Task: estimate the PET-MAD-S 1.6 (machine-learned potential) result for Pd2AuMg (P4_2/mmc, no. 131) ([110] axis strained uniaxially by +1.5%).
Answer: E_strain 1.079 meV/atom and uniaxial stress (tension positive) 1.467 GPa

Task: estimate the MACE-MPA-0 (machine-learned potential) result for WPdNi2Ge2 (P4mm) (+3.38% shear strain between [110] and [001]).
Answer: E_strain 2.318 meV/atom and shearing stress 1.585 GPa

Q: What does r2SCAN+D3(BJ) give for C2H7N3O2 (P-1, no. 2) (-1.2% biaxial strain parallel to (010))?
A: The E_strain is 0.215 meV/atom and the average of the two in-plane principal stresses (tension taken as positive) is -0.380 GPa.

Task: estimate the MACE-MPA-0 (machine-learned potential) result for Ta2Si (I4/mcm) (+1.6% uniaxial strain along [110]).
Answer: E_strain 4.040 meV/atom and uniaxial stress (tension positive) 4.962 GPa

Task: estimate the MACE-MPA-0 (machine-learned potential) result for TiZnAl (P6_3/mmc, no. 194) ([1-100] axis strained by +2%, remaining dimensions unchanged).
Answer: E_strain 4.413 meV/atom and uniaxial stress (tension positive) 4.405 GPa

Q: What does PBEsol give for Ni8N (Fm-3m, no. 225) ([001] axis strained uniaxially by +0.5%)?
A: The E_strain is 0.134 meV/atom and the uniaxial stress (tension positive) is 0.832 GPa.

Q: What does LDA give for BaCu2O2 (I4_1/amd, no. 141) (-1.5% biaxial strain parallel to (110))?
A: The E_strain is 2.831 meV/atom and the average of the two in-plane principal stresses (tension taken as positive) is -1.971 GPa.

Q: What does PET-MAD-S 1.6 (machine-learned potential) give for BaPb3 (R-3m, no. 166) ([0001] axis strained uniaxially by +1.5%)?
A: The E_strain is 1.063 meV/atom and the uniaxial stress (tension positive) is 0.668 GPa.

Task: estimate the PET-OMat-S (machine-learned potential) result for MnRh2WO8 (Cmmm, no. 65) (-3.6% biaxial strain parallel to (100)).
Answer: E_strain 43.06 meV/atom and average of the two in-plane principal stresses (tension taken as positive) -16.59 GPa

Q: What does r2SCAN give for Ba2Cu4Sn3Bi (P-4m2) (+1% biaxial strain in the (100) plane)?
A: The E_strain is 1.421 meV/atom and the average of the two in-plane principal stresses (tension taken as positive) is 0.950 GPa.

Q: What does Tersoff (force field) give for ordered Ge0.875Si0.125 (P-4m2, no. 115) ([100] axis strained by +2%, remaining dimensions unchanged)?
A: The E_strain is 4.378 meV/atom and the uniaxial stress (tension positive) is 3.109 GPa.

Q: What does MACE-MPA-0 (machine-learned potential) give for Zr8Fe3Pt (C222, no. 21) (under +2.4% shear between [001] and [010])?
A: The E_strain is 0.752 meV/atom and the shearing stress is 0.525 GPa.